Simulation summary

compound; system; method; remark; shear soliton width (Frenkel-Kontorova model) [nm]
a bilayer of BiTeBr (Te-Bi-Br from the bottom) on BiTeBr (Br-Bi-Te from the bottom) sliding from AcB CaB to AcB AbC stacking; sites lettered from the bottom, anions in capitals; optB86b-vdW; "the same calculation in r2SCAN+rVV10 missed its lab check; sensitive to the choice of valence shells"; 2.46
a parallel bilayer of GaSe sliding from AbbA BccB to AbbA CaaC stacking; at +2% biaxial strain, sites lettered from the bottom, anions in capitals; optB86b-vdW; "the same calculation in r2SCAN+rVV10 missed its lab check; sensitive to the choice of valence shells"; 3.91
bilayer of GaSe-type GaInSe2 (Se-In-Ga-Se from the bottom) on GaSe-type GaInSe2 (Se-Ga-In-Se from the bottom) sliding from AbbA BccB to AbbA CaaC stacking; anion positions in capital letters, lowest atomic plane first; optB86b-vdW; "the same calculation in r2SCAN+rVV10 missed its lab check; sensitive to the choice of valence shells"; 3.83
bilayer of α-In2Se3-type In2S3, top layer fourfold side down and bottom layer fourfold side up, sliding from AcBbA BcCaB to AcBbA CaAbC stacking; 1 GPa pressure applied perpendicular to the layers, first letter is the lowest site, anion sites in capitals; r2SCAN+rVV10; "this method missed its lab check; a layer's own planes slip at some shifts, so it may keep its form only by symmetry"; 2.97
antiparallel CdCl2 bilayer undergoing an interlayer translation from the AbC AcB to the AbC BaC registry; anion positions in capital letters, lowest atomic plane first; rev-vdW-DF2; the same calculation in r2SCAN+rVV10 missed its lab check; 2.75